Computed values

crystal	case	method	remark	result
NaTaO3 crystallized in a perovskite lattice	(001)-oriented film under +2% biaxial strain, monoclinic Cm phase, pseudocubic axes with a ≤ b	PBEsol	not checked against measurements	lattice constant a 3.968 Å; lattice constant b 3.968 Å; lattice constant c 3.864 Å; volume per formula unit 60.85 Å³; mean bond angle at the anions that join octahedra 161.7 degrees
cation-deficient wurtzite ZnO with 4.17% of cation sites vacant to compensate Ce on 4.17% of cation sites	zero external stress, random alloy modelled by one Zn44Ce2O48 SQS	HSE06	not checked against measurements	lattice constant a 3.243 Å; lattice constant c 5.253 Å
zinc blende GaN co-doped with 12.5% Be and 12.5% Ge on the cation sites	zero external stress, random alloy modelled by one Ga36Be6Ge6N48 SQS	PBEsol	not checked against measurements	lattice constant a 4.428 Å
layered hexagonal (held flat) AlN with Mg on 16.7% of the cation sites and Ti on 16.7% of the cation sites	clamped to the wurtzite phase's (0001) plane at +3% biaxial strain, one quasi-random Al32Mg8Ti8N48 cell	r2SCAN	not checked against measurements	lattice constant a 3.285 Å; lattice constant c 4.289 Å
layered hexagonal (held flat) AlN with Y on 33.3% of the cation sites	clamped to the wurtzite phase's (0001) plane at -1% biaxial strain, one quasi-random Al32Y16N48 cell	r2SCAN	not checked against measurements	lattice constant a 3.317 Å; lattice constant c 5.088 Å
zinc blende ZnO with Li on 4.17% of the cation sites and Al on 4.17% of the cation sites	stress-free, one quasi-random Zn44Li2Al2O48 cell	r2SCAN	not checked against measurements	lattice constant a 4.536 Å
GaN in the flat-layer P6_3/mmc-type hexagonal structure (planarity imposed), with Sr on 12.5% and Zr on 12.5% of cation sites	zero external stress, random alloy modelled by one Ga36Sr6Zr6N48 SQS	LDA	not checked against measurements	lattice constant a 3.456 Å; lattice constant c 4.709 Å
Ruddlesden-Popper Sr5Ti4O13 in which La occupies 2 of the Sr sites and Sc occupies 2 of the Ti sites in each 2-formula-unit cell	most stable ordering found, fully relaxed to zero stress, space group P-1, a ≤ b in the undistorted Ruddlesden-Popper cell	PBEsol	not checked against measurements	lattice constant a 3.908 Å; lattice constant b 3.917 Å; lattice constant c 36.186 Å; volume per formula unit 276.92 Å³; mean bond angle at the anions that join octahedra 166.0 degrees; largest deviation of a cell angle from 90° 0.2 degrees